Computed values

Al2NbNi (P4/mmm) by r2SCAN+rVV10 => formation energy from the elements -0.43 eV/atom
ZnHg2Pb3S6 (P3m1) by PET-OMAD-S (machine-learned potential) => formation energy from the elements -0.32 eV/atom
Li2Mg2InGaO6 (C2) by optB86b-vdW (remark: doubtful: it includes the strain energy of another functional's geometry) => formation energy from the elements -2.33 eV/atom
Co2NiFeZr8 (P422) by GGA-PBEsol => formation energy from the elements -0.27 eV/atom
SnGe5 (Imm2) by OFR2 => formation energy from the elements 0.02 eV/atom
Cd2ZnBeSe4 (P-42m) by LDA (remark: doubtful: it includes the strain energy of another functional's geometry) => formation energy from the elements -0.59 eV/atom
InNbO4 (I41md) by r²SCAN => formation energy from the elements -2.44 eV/atom
SnAlY6C2 (Fm-3m) by MACE-MPA-0 (machine-learned potential) => formation energy from the elements -0.57 eV/atom
Mg2SiGeAs4 (I-4) by HSE => formation energy from the elements -0.39 eV/atom
GaCo2Ru (Fm-3m) by GGA-PBEsol => formation energy from the elements 0.01 eV/atom
MoCuPt (I4mm) by GGA-PBEsol => formation energy from the elements -0.11 eV/atom
Ga2Li2SeSTe2 (P1) by HSE => formation energy from the elements -0.91 eV/atom
Ga4BAs3Sb2 (Cm) by PET-OMat-S (machine-learned potential) => formation energy from the elements -0.11 eV/atom
Ti3Sc2N4 (P-3m1) by optB88-vdW => formation energy from the elements -1.87 eV/atom
CuInTeS (Cc) by PET-OMAD-S (machine-learned potential) => formation energy from the elements -0.34 eV/atom
Co4WMoHf6 (I4/mmm) by AM05 (remark: doubtful: it includes the strain energy of another functional's geometry) => formation energy from the elements -0.25 eV/atom
Zn2CdMgTeS3 (Cm) by PBEsol+D3(BJ) (remark: doubtful: it includes the strain energy of another functional's geometry) => formation energy from the elements -0.79 eV/atom
NiCoMn2Y2Ge4 (C222) by GGA-PBEsol => formation energy from the elements -0.59 eV/atom
H2Mg2O3 (P-3m1) by BEEF-vdW => formation energy from the elements -2.04 eV/atom
TiNb3C2Ge2 (P3m1) by HSE => formation energy from the elements -0.73 eV/atom
Ga2NaRbSi2 (P4mm) by PET-OMat-S (machine-learned potential) => formation energy from the elements -0.01 eV/atom
In2BiSbTe6 (Cm) by r2SCAN+D3(BJ) => formation energy from the elements -0.29 eV/atom
HfAuAl (P-6m2) by GAM => formation energy from the elements -0.32 eV/atom
lanthanum yttrium oxide (LaYO3) (P2/m) by r2SCAN+D3(BJ) (remark: doubtful: it includes the strain energy of another functional's geometry) => formation energy from the elements -3.78 eV/atom